DFT results

Task: estimate the r2SCAN result for the (011) surface of Ho3OsO7 (space group C2221).
Answer: specific surface energy 1.1 J m⁻²

Task: estimate the r2SCAN result for the (11$\bar{2}$0) surface plane of AlSe (aluminum monoselenide) (space group R3m, No. 160).
Answer: specific surface energy 0.7 J m⁻²

Task: estimate the r2SCAN result for the (011) surface of V5GaC2 (space group Immm).
Answer: specific surface energy 2.6 J m⁻²

Task: estimate the PBEsol result for Ba$_4$Nb$_{25}$O$_{40}$ (001) (space group P2/m, No. 10).
Answer: specific surface energy 0.7 J m⁻²

Task: estimate the r2SCAN result for Sr$_7$Pb$_3$N$_2$ (100) (space group Pmna, No. 53).
Answer: specific surface energy 0.7 J m⁻²

Q: What does r2SCAN+rVV10 give for CsHg$_3$Bi (102) (space group I4mm, No. 107)?
A: The specific surface energy is 0.4 J m⁻².

Task: estimate the r2SCAN+rVV10 result for PbCu$_2$CdTe$_3$S (010) (space group Cm, No. 8).
Answer: specific surface energy 0.4 J m⁻²

Q: What does r2SCAN give for rock-salt scandium monoselenide (100) (space group Fm$\bar{3}$m, No. 225)?
A: The specific surface energy is 0.4 J m⁻².

Q: What does r2SCAN give for the (210) surface of TiIrSi (space group Pnma)?
A: The specific surface energy is 2.2 J m⁻².

Task: estimate the r2SCAN result for Fe$_{13}$Pt$_3$ (001) (space group Amm2, No. 38).
Answer: specific surface energy 2.2 J m⁻²

Q: What does r2SCAN give for TaNb$_{12}$Al$_3$ (212) (space group Pmmm, No. 47)?
A: The specific surface energy is 2.3 J m⁻².

Task: estimate the r2SCAN+rVV10 result for AgMgGaSe$_3$ (101) (space group Cc, No. 9).
Answer: specific surface energy 0.6 J m⁻²

Q: What does r2SCAN give for FeB-type manganese monoboride (210)?
A: The specific surface energy is 2.5 J m⁻².

Q: What does r2SCAN+rVV10 give for Ta$_4$BTe$_8$ (210) (space group Pbam, No. 55)?
A: The specific surface energy is 0.4 J m⁻².

Task: estimate the r2SCAN result for the (041) surface of Pr2Pt4Al3 (space group Cmce).
Answer: specific surface energy 1.3 J m⁻²

Q: What does r2SCAN+U give for FeV$_3$(PO$_4$)$_6$ (2$\bar{1}$$\bar{1}$6) (space group R3, No. 146) (remark: perhaps lowered by a distortion)?
A: The specific surface energy is 1.0 J m⁻².

Q: What does r2SCAN give for Sc$_5$GeSe$_5$ (20$\bar{1}$) (space group C2/m, No. 12)?
A: The specific surface energy is 0.6 J m⁻².

Task: estimate the r2SCAN+U result for the (001) surface of Ag2ZnMnO4 (space group P2/c).
Answer: specific surface energy 0.9 J m⁻²

Q: What does r2SCAN give for NaMgAl₃(001) (space group I4̄m2)?
A: The specific surface energy is 0.5 J m⁻².

Task: estimate the r2SCAN result for the (211) surface of YVB4 (space group Pbam).
Answer: specific surface energy 2.5 J m⁻²

Q: What does r2SCAN give for the (111) surface of Ni3RhAl4 (space group P4/mmm) (no spin)?
A: The specific surface energy is 2.0 J m⁻².

Q: What does r2SCAN give for the (11-20) surface of Hf3Ti2Al3 (space group P63/mcm)?
A: The specific surface energy is 2.2 J m⁻².

Q: What does r2SCAN+rVV10 give for the (0001) surface plane of GeSe$_2$ (germanium diselenide) (space group R$\bar{3}$m, No. 166)?
A: The specific surface energy is 0.2 J m⁻².

Task: estimate the r2SCAN result for the (100) surface plane of hemimorphite (Zn$_4$Si$_2$O$_7$(OH)$_2$·H$_2$O).
Answer: specific surface energy 0.7 J m⁻²